{"compound": "Si-Si scission by OH⁻(aq) (Si model cluster: Si(SiH3)(OH)2-SiH3)", "system": "associative pathway, 2 additional explicit waters, etchant concentration 1 mol/L", "method": "PBE0-D3(BJ)/SMD//B3LYP-D4", "remark": "this method missed its lab check", "maximum Gibbs energy rise from the reactants or any minimum to a later transition state at 25 °C [kJ/mol]": 51.5, "log10 of the per-bond transition state theory rate in s⁻¹ at 25 °C in 1 M etchant": 3.8}
{"compound": "F⁻-induced Si–O bond scission in the SiO2 model cluster Si(OSiH3)F2-OSiH3 in water", "system": "associative pathway, 2 additional explicit waters, etchant concentration 1 mol/L", "method": "DLPNO-CCSD(T)/CBS//B3LYP-D4 plus ωB97M-V/SMD solvation", "remark": "this method missed its lab check", "maximum Gibbs energy rise from the reactants or any minimum to a later transition state at 25 °C [kJ/mol]": 76.9, "log10 of the per-bond transition state theory rate in s⁻¹ at 25 °C in 1 M etchant": -0.7}
{"compound": "Zr–O bond cleavage in Zr(OH)3-OZr(OH)3 (a cluster model of ZrO2) by H3PO4 in aqueous solution", "system": "+1 explicit H₂O, etchant 1 mol/L, metal coordinates the incoming group first", "method": "r2SCAN-D4/SMD//B3LYP-D4", "remark": "this method missed its lab check; the metal has fewer neighbors than in many solids, so may react far more easily than its film; the metal may hold too few waters; ωB97M-V's barriers on metals are below measured ones; forms with a further bridge, which can be much lower, were left out", "ΔG‡ at 25 °C (maximum rise in G from the reactants or any prior on- or off-path minimum) [kJ/mol]": 53.3, "log10 of the per-bond transition state theory rate in s⁻¹ at 25 °C in 1 M etchant": 3.5}
{"compound": "aqueous-phase Zr–O bond scission in the ZrO2 cluster model Zr(OH)3-OZr(OH)3 by CH3COOH", "system": "3 additional explicit water molecules, 1 M etchant, alternative to the lowest pathway found, incoming group binds to the metal first", "method": "ωB97M-V/C-PCM//B3LYP-D4", "remark": "this method missed its lab check; the metal has fewer neighbors than in many solids, so may react far more easily than its film; the metal may hold too few waters; ωB97M-V's barriers on metals are below measured ones; forms with a further bridge, which can be much lower, were left out", "maximum Gibbs energy rise from the reactants or any minimum to a later transition state at 25 °C [kJ/mol]": 59.4}
{"compound": "aqueous cleavage of the Si-Si bond of Si(OH)-Si at a corner of a ten-atom cage cut from silicon and capped with H, as on a (111) face (a cluster model of silicon) by water (helped by NH3)", "system": "adduct-free direct pathway, 1 M etchant, 3 added explicit waters", "method": "LC-ωPBE-D3(BJ)/SMD//B3LYP-D4", "remark": "this method missed its lab check", "maximum Gibbs energy rise from the reactants or any minimum to a later transition state at 25 °C [kJ/mol]": 68.0, "log10 of the per-bond transition state theory rate in s⁻¹ at 25 °C in 1 M etchant": 0.9}
{"compound": "hydrolytic cleavage of the silicon–nitrogen bond of the SiCN model compound SiF3-N(CH3)2 by H3O⁺ in aqueous acid", "system": "microsolvated by 3 extra waters, 1 mol/L etchant, associative route, not the most favorable path found", "method": "PBE0-D3(BJ)/SMD//B3LYP-D4", "remark": "this method missed its lab check; ωB97M-V's Si-N barriers are far below those from measured etch rates", "maximum Gibbs energy rise from the reactants or any minimum to a later transition state at 25 °C [kJ/mol]": 51.6}
{"compound": "oxidation of the Si–Ge bond in SiH2(OH)-GeH3 (a cluster model of SiGe) by aqueous H2O2 in the presence of NH3", "system": "3 extra waters included explicitly, relative to the preassociated etchant at 1 M, multistep oxidation path", "method": "ωB97M-V/C-PCM//B3LYP-D4", "remark": "this method missed its lab check; ωB97M-V's barriers for Ge and SiGe are far above those from measured etch rates", "maximum Gibbs energy rise from the reactants or any minimum to a later transition state at 25 °C [kJ/mol]": 45.0, "log10 of the Eyring rate constant per bond (s⁻¹) at 25 °C and 1 M preassociated etchant": 4.9}
{"compound": "HF2⁻ attack on a SiF3-NHCH3 cluster representing SiCN with Si–N bond rupture in aqueous medium", "system": "associative pathway, 3 additional explicit waters, etchant concentration 1 mol/L", "method": "ωB97M-V/SMD//B3LYP-D4", "remark": "this method missed its lab check; ωB97M-V's Si-N barriers are far below those from measured etch rates", "maximum Gibbs energy rise from the reactants or any minimum to a later transition state at 25 °C [kJ/mol]": 59.8, "log10 of the per-bond transition state theory rate in s⁻¹ at 25 °C in 1 M etchant": 2.3}
{"compound": "the aqueous cleavage of the Si-O bond of Si(CH3)(OH)2-OSiH3 (a cluster model of a low-k organosilicate) by H3PO4", "system": "4 further explicit waters, etchant at 1 mol/L, associative path", "method": "ωB97M-V/SMD//B3LYP-D4", "remark": "this method missed its lab check", "maximum Gibbs energy rise from the reactants or any minimum to a later transition state at 25 °C [kJ/mol]": 82.2, "log10 of the per-bond transition state theory rate in s⁻¹ at 25 °C in 1 M etchant": -1.6, "dilute-limit log k at 25 °C (k = second-order Eyring rate constant per bond in M⁻¹ s⁻¹)": -1.6}
{"compound": "Si–N bond cleavage in SiF3-N(CH3)2 (a cluster model of SiCN) by H3PO4 in aqueous solution", "system": "microsolvated by 3 extra waters, 1 mol/L etchant, associative route, not the most favorable path found", "method": "r2SCAN-D4/SMD//B3LYP-D4", "remark": "this method missed its lab check; ωB97M-V's Si-N barriers are far below those from measured etch rates", "maximum Gibbs energy rise from the reactants or any minimum to a later transition state at 25 °C [kJ/mol]": 74.1}
{"compound": "the aqueous cleavage of the Si-O bond of SiF3-OAl(OH)2(H2O) (a cluster model of a silicate of Al) by F⁻", "system": "3 further explicit waters, etchant at 1 mol/L, an alternative to the lowest path found, associative path", "method": "r2SCAN-D4/SMD//B3LYP-D4", "remark": "this method missed its lab check; the metal has fewer neighbors than in many solids, so may react far more easily than its film; the metal may hold too few waters; forms with a further bridge, which can be much lower, were left out", "maximum Gibbs energy rise from the reactants or any minimum to a later transition state at 25 °C [kJ/mol]": 39.4}
{"compound": "HF attack on Si(OH)3-CH2Si(OH)3 (a cluster representing SiC or SiCO) in water leading to Si–C cleavage", "system": "associative pathway, 3 additional explicit waters, etchant concentration 1 mol/L", "method": "PBE0-D3(BJ)/SMD//B3LYP-D4", "remark": "this method missed its lab check", "maximum Gibbs energy rise from the reactants or any minimum to a later transition state at 25 °C [kJ/mol]": 141.7, "log10 of the per-bond transition state theory rate in s⁻¹ at 25 °C in 1 M etchant": -12.0}
{"compound": "Si-H bond cleavage in SiH(GeH3)(OH)-H (SiGe cluster model) by aqueous OH⁻", "system": "associative pathway, 3 additional explicit waters, etchant concentration 1 mol/L", "method": "ωB97M-V/SMD//B3LYP-D4", "remark": "this method missed its lab check", "maximum Gibbs energy rise from the reactants or any minimum to a later transition state at 25 °C [kJ/mol]": 56.0, "log10 of the per-bond transition state theory rate in s⁻¹ at 25 °C in 1 M etchant": 3.0, "dilute-limit log k at 25 °C (k = second-order Eyring rate constant per bond in M⁻¹ s⁻¹)": 5.4}
{"compound": "HO2⁻-mediated scission of Ti-N in TiF3-NHTi(OH)3 (oxidised-surface cluster model of Ti nitride) in water, without breaking the O-O bond of HO2⁻", "system": "explicit solvation by 3 further H2O, 1 mol dm⁻³ etchant, mechanism in which the metal first coordinates the new ligand", "method": "LC-ωPBE-D3(BJ)/SMD//B3LYP-D4", "remark": "this method missed its lab check; the metal has fewer neighbors than in many solids, so may react far more easily than its film; the metal may hold too few waters; ωB97M-V's barriers on metals are below measured ones; forms with a further bridge, which can be much lower, were left out", "maximum Gibbs energy rise from the reactants or any minimum to a later transition state at 25 °C [kJ/mol]": 29.2, "log10 of the per-bond transition state theory rate in s⁻¹ at 25 °C in 1 M etchant": 7.7}
{"compound": "OH⁻ attack on Si(SiH3)3–Br (molecular model of silicon after a halogen etch) in water with rupture of the Si–Br bond", "system": "microsolvated by 6 extra waters, 1 mol/L etchant, associative route, not the most favorable path found", "method": "LC-ωPBE-D3(BJ)/SMD//B3LYP-D4", "remark": "this method missed its lab check; rough, as a constrained structure stands in for a saddle", "maximum Gibbs energy rise from the reactants or any minimum to a later transition state at 25 °C [kJ/mol]": 35.8}
{"compound": "Si–O bond cleavage in Si(GeH3)3-OH (a cluster model of SiGe) by H3PO4 in aqueous solution", "system": "adduct-free direct pathway, 1 M etchant, 3 added explicit waters", "method": "r2SCAN-D4/SMD//B3LYP-D4", "remark": "this method missed its lab check", "maximum Gibbs energy rise from the reactants or any minimum to a later transition state at 25 °C [kJ/mol]": 70.1, "log10 of the per-bond transition state theory rate in s⁻¹ at 25 °C in 1 M etchant": 0.5}